{"compound": "amorphous WO3 with 4.1 OH per nm² (a model of tungsten's native oxide)", "system": "reaction O-[C5H13O2Si]* + HfCl4 → O-HfCl3* + [C5H13O2Si]Cl at a full inhibitor layer of trimethoxy(propyl)silane (bound by Si(nPr)(OMe)3 + H* → SiC5H13O2* + CH4O; 2.0 per nm²), less one molecule per cell,, 1.46 nm² cell", "method": "ωB97M-V//r2SCAN+rVV10", "remark": "not checked against measurements; one patch of a glass that a learned potential made", "ΔE_rxn (separated reactants → separated products) [eV]": 0.18}
{"compound": "bare ruthenium(0001)", "system": "reaction C7H18NSi* + H2 → SiMe3(NEt2) + H* at a full inhibitor layer of (diethylamino)trimethylsilane (bound by SiMe3(NEt2) → SiC7H18N* + ½ H2; 1.9 per nm²), supercell area of 1.57 nm²", "method": "rev-vdW-DF2//r2SCAN+rVV10", "remark": "r2SCAN+rVV10 missed its lab check on layers' densities and losses", "E(adsorbed products) − E(separated reactants) [eV]": -0.36}
{"compound": "amorphous HfO2 with 6.7 OH per nm²", "system": "reaction [C6H6N]* + Hf(OiPr)4 → OiPr* + [C6H6N]Hf(OiPr)3 (Hf(OiPr)4 = tetraisopropoxohafnium) at a full inhibitor layer of aniline (bound by aniline + OH* → C6H6N* + H2O; 4.2 per nm²), less one molecule per cell,, 1.19 nm² cell", "method": "r2SCAN+rVV10", "remark": "not checked against measurements; one patch of a glass that a learned potential made; the separated products may be too high", "ΔE_rxn (separated reactants → separated products) [eV]": 0.22}
{"compound": "bare Cu(111)", "system": "reaction Mn(iPr-amd)2 → Mn(iPr-amd)* + iPr-amd* (Mn(iPr-amd)2 = bis(N,N'-diisopropylacetamidinato)manganese), 1.48 nm² cell", "method": "optB88-vdW//r2SCAN+rVV10", "remark": "not checked against measurements", "E(adsorbed products) − E(separated reactants) [eV]": -2.26}
{"compound": "clean TiC(100)", "system": "reaction Mo(CO)6 → Mo(CO)5* + CO*, supercell area of 1.21 nm²", "method": "r2SCAN+rVV10", "remark": "not checked against measurements", "ΔE_r for forming the adsorbed products from the non-interacting reactants, with the surface annealed [eV]": -1.77}
{"compound": "W(110) + (2×1)-O(3-fold hollow) at θ = 1/2", "system": "reaction MoO2Cl2 → MoOCl2* + O*, supercell area of 1.13 nm²", "method": "rev-vdW-DF2//r2SCAN+rVV10", "remark": "not checked against measurements; the path was followed in a higher electronic state", "E(adsorbed products) − E(separated reactants) [eV]": -2.19}
{"compound": "NH2/NH-terminated amorphous Si3N4 (4.3 NH2/nm², 4.3 NH/nm²)", "system": "reaction N-[C6H12BO2]* + HfCl4 → N-HfCl3* + [C6H12BO2]Cl at a full inhibitor layer of pinacolborane (bound by HBpin + H* → BC6H12O2* + H2; 1.7 per nm²), supercell area of 1.16 nm²", "method": "r2SCAN+rVV10", "remark": "not checked against measurements; its edge-sharing tetrahedra may be unusually reactive; one patch of a glass that a learned potential made; the slab has a lower form", "E(adsorbed products) − E(separated reactants) [eV]": -1.13, "ΔE_rxn (separated reactants → separated products) [eV]": -0.18}
{"compound": "clean TiN(100)", "system": "reaction 2 CH3SO3* → C2H6SO3* + SO3* at a full inhibitor layer of methanesulfonic acid (bound by MeSO3H → CH3SO3* + ½ H2; 5.6 per nm²), supercell area of 1.78 nm²", "method": "r2SCAN+rVV10", "remark": "this method missed its lab check on layers' densities and losses; other bonds change too; the products may lie far above their lowest places", "reaction energy to the adsorbed products [eV]": 2.35}
{"compound": "bare platinum(111)", "system": "reaction Ru(EtCp)(NC4H4) → C11H12NRu* + H* (by C-H scission; Ru(EtCp)(NC4H4) = (ethylcyclopentadienyl)(pyrrolyl)ruthenium), supercell area of 1.07 nm²", "method": "optB88-vdW//r2SCAN+rVV10", "remark": "not checked against measurements; its electronic state is in doubt", "ΔE_r for forming the adsorbed products from the non-interacting reactants, with the surface annealed [eV]": -2.43}
{"compound": "methylated amorphous SiO2 (a model of SiOCH), with 2.8 Si-CH3 and 1.4 OH per nm², carrying the product of O-H* + Ru(dmpd)2 → O-Ru(dmpd)* + Hdmpd", "system": "reaction Ru(dmpd)* + H2 → RuH* + Hdmpd, supercell area of 1.45 nm²", "method": "rev-vdW-DF2//r2SCAN+rVV10", "remark": "not checked against measurements; one patch of a glass that a learned potential made; the precursor's own reaction is doubtful; the slab may have a lower form", "E(adsorbed products) − E(separated reactants) [eV]": -0.29, "ΔE_rxn (separated reactants → separated products) [eV]": 3.36, "net reaction energy with reactants and products at infinite separation and the surface annealed [eV]": 2.95, "E_des of the gaseous product [eV]": 3.65}
{"compound": "bare NiSi(010), in the setting Pnma, whose b is the shortest axis", "system": "reaction Hf(NMe2)4 → C8H23HfN4* + H* (by C-H scission; Hf(NMe2)4 = tetrakis(dimethylamido)hafnium), 1.13 nm² cell", "method": "RPBE//r2SCAN+rVV10", "remark": "not checked against measurements; the slab has a lower form", "E(adsorbed products) − E(separated reactants) [eV]": 1.07}
{"compound": "bare tantalum(110)", "system": "reaction SiMe3(NMe2) → SiMe3* + NMe2* (SiMe3(NMe2) = (dimethylamino)trimethylsilane), supercell area of 1.23 nm²", "method": "r2SCAN+rVV10", "remark": "not checked against measurements", "E(adsorbed products) − E(separated reactants) [eV]": -2.40}
{"compound": "amorphous Ta2O5 with 4.7 OH per nm², carrying the product of O-H* + MoOF4 → O-MoOF3* + HF", "system": "reaction MoOF3* + H2 → MoHOF2* + HF, supercell area of 1.27 nm²", "method": "HSE06-D3(BJ)//r2SCAN+rVV10", "remark": "not checked against measurements; one patch of a glass that a learned potential made; the precursor's own reaction is doubtful; the slab has a lower form", "E(adsorbed products) − E(separated reactants) [eV]": 1.03, "ΔE_rxn (separated reactants → separated products) [eV]": 1.24, "E_des of the gaseous product [eV]": 0.21}
{"compound": "amorphous Al2O3 with 7.2 OH/nm²", "system": "reaction O-[C6H12BO2]* + MoO2Cl2 → O-MoO2Cl* + [C6H12BO2]Cl at a full inhibitor layer of pinacolborane (bound by HBpin + H* → BC6H12O2* + H2; 2.7 per nm²), supercell area of 1.11 nm²", "method": "HSE06-D3(BJ)//r2SCAN+rVV10", "remark": "not checked against measurements; one patch of a glass that a learned potential made; the slab has a lower form", "E(adsorbed products) − E(separated reactants) [eV]": -0.09, "ΔE_rxn (separated reactants → separated products) [eV]": 0.33}
{"compound": "Co native oxide surface model: wurtzite CoO(0001), 5.7 OH/nm², all bridging", "system": "reaction Ru(tmm)(CO)3 → C7H5O3Ru* + H* (by C-H scission, and then H2O leaves to the gas; Ru(tmm)(CO)3 = tricarbonyl(trimethylenemethane)ruthenium) at a full inhibitor layer of (dimethylamino)trimethylsilane (bound by SiMe3(NMe2) + H* → SiC3H9* + C2H7N; 2.8 per nm²), supercell area of 1.40 nm²", "method": "HSE06-D3(BJ)//r2SCAN+rVV10", "remark": "not checked against measurements", "E(adsorbed products) − E(separated reactants) [eV]": 2.37, "ΔE_rxn (separated reactants → separated products) [eV]": 3.53}
{"compound": "bare c-TaN(100) (distorted)", "system": "reaction HfCpCl3 → C5H4Cl3Hf* + H* (by C-H scission, on the surface's metal atoms; HfCpCl3 = trichloro(cyclopentadienyl)hafnium), supercell area of 1.54 nm²", "method": "r2SCAN+rVV10", "remark": "not checked against measurements; a structure isn't fully relaxed; the ideal slab's distortion is peculiar to this cell", "E(adsorbed products) − E(separated reactants) [eV]": -4.16}
{"compound": "H-passivated Si(110) with a single H bonded to every outermost Si atom", "system": "reaction MoOCl4 → MoOCl3* + Cl* (opening one of the surface's Si-Si bonds), supercell area of 1.25 nm²", "method": "r2SCAN+rVV10", "remark": "not checked against measurements; a structure isn't fully relaxed; the path runs on past a lower product", "E(adsorbed products) − E(separated reactants) [eV]": 0.44}
{"compound": "Ge(100)-(2×1), with one H on each dimer atom", "system": "reaction Ge-H* + Hf(NMe2)4 → Ge-Hf(NMe2)3* + HNMe2 (Hf(NMe2)4 = tetrakis(dimethylamido)hafnium), 1.28 nm² cell", "method": "ωB97M-V//r2SCAN+rVV10", "remark": "not checked against measurements", "E(adsorbed products) − E(separated reactants) [eV]": -0.98, "ΔE_rxn (separated reactants → separated products) [eV]": -0.55, "E_des of the gaseous product [eV]": 0.42}
{"compound": "hydroxylated rutile SnO2(110) (4.7 terminal and 4.7 bridging OH per nm²)", "system": "reaction O-H* + MoCl5 → O-MoCl4* + HCl, supercell area of 1.29 nm²", "method": "optB88-vdW//r2SCAN+rVV10", "remark": "not checked against measurements; other bonds change too; sensitive to the slab's thickness", "E(adsorbed products) − E(separated reactants) [eV]": -1.30, "ΔE_rxn (separated reactants → separated products) [eV]": -0.95, "E_des of the gaseous product [eV]": 0.35}
{"compound": "hydroxylated wurtzite ZnO(0001) (5.6 bridging OH/nm²)", "system": "reaction [C6H6N]* + HfCl4 → Cl* + [C6H6N]HfCl3 at a full inhibitor layer of aniline (bound by aniline + OH* → C6H6N* + H2O; 4.9 per nm²), less one molecule per cell,, supercell area of 1.44 nm²", "method": "rev-vdW-DF2//r2SCAN+rVV10", "remark": "not checked against measurements; the polar slab has an unscreened field", "ΔE_rxn (separated reactants → separated products) [eV]": 0.45}
{"compound": "clean C54-TiSi2(001)", "system": "reaction Hf(MeCp)2Me(OMe) → Hf(MeCp)2Me* + OMe* (Hf(MeCp)2Me(OMe) = methoxo(methyl)bis(methylcyclopentadienyl)hafnium), supercell area of 1.57 nm²", "method": "rev-vdW-DF2//r2SCAN+rVV10", "remark": "not checked against measurements; other bonds change too; the slab has a lower form", "ΔE_r for forming the adsorbed products from the non-interacting reactants, with the surface annealed [eV]": -1.94}
{"compound": "Si0.5Ge0.5(100) whose mixed Si-Ge dimers bear OH on Si and H on Ge, on alternating sides of the row", "system": "reaction O-H* + MoO2Cl2 → O-MoO2Cl* + HCl, supercell area of 1.22 nm²", "method": "HSE06-D3(BJ)//r2SCAN+rVV10 with a ωB97M-V cluster correction", "remark": "not checked against measurements; one random arrangement of the alloy", "E(adsorbed products) − E(separated reactants) [eV]": -0.67, "ΔE_rxn (separated reactants → separated products) [eV]": -0.58, "E_des of the gaseous product [eV]": 0.09}
{"compound": "bare Mo(110)", "system": "reaction Mo(cht)(CO)3 → Mo(cht)(CO)2* + CO* (Mo(cht)(CO)3 = tricarbonyl(cycloheptatriene)molybdenum) at a full inhibitor layer of acetic acid (bound by AcOH → C2H3O* + O* + ½ H2; 3.9 per nm²), 1.54 nm² cell", "method": "r2SCAN+rVV10", "remark": "not checked against measurements; a structure isn't fully relaxed", "E(adsorbed products) − E(separated reactants) [eV]": -0.66}
{"compound": "hydroxylated (0001) face of hexagonal La2O3 at an areal OH density of 10.0 nm⁻²", "system": "reaction [C4H9S]* + MoCl5 → Cl* + [C4H9S]MoCl4 at a full inhibitor layer of butanethiol (bound by BuSH + OH* → C4H9S* + H2O; 5.8 per nm²), supercell area of 1.20 nm²", "method": "HSE06-D3(BJ)//r2SCAN+rVV10", "remark": "not checked against measurements; other bonds change too; the slab has a lower form; the surface has many forms, and lower ones may exist", "ΔE_rxn (separated reactants → separated products) [eV]": -0.81}